Task: estimate the r2SCAN+rVV10 result for a free-standing (100) slab of polar orthorhombic (Pca21) HfO2 with 6 cation layers (polar c axis, 1×2 surface cell (51 Å²), unpassivated, 1 Ba_Hf + 1 V_O per cell, Ba in the surface cation layer) (remark: this method missed its lab check; the doped film is only metastable).
Answer: segregation energy of barium relative to its mid-film position, negative means favorable -3.111 eV per Ba